crystal	space group	theory	result
H4MgNa2	I41/acd	r2SCAN shifted to the HSE06 gap	ordinary refractive index at 589 nm 1.78; refractive index for 589 nm light polarised parallel to the c-axis 1.77
CaF8Li2Pu	I-4	r2SCAN	electron effective mass for density of states calculations 44 m₀; conduction band effective density of states Nc at room temperature 7.4e+21 per cm³; ΔE to next CB (same spin) 0.00 eV; exchange splitting between the conduction band minima of the two spin channels 0.94 eV; density-of-states mass md* for holes 24 m₀; effective density of states for holes at room temperature 2.9e+21 per cm³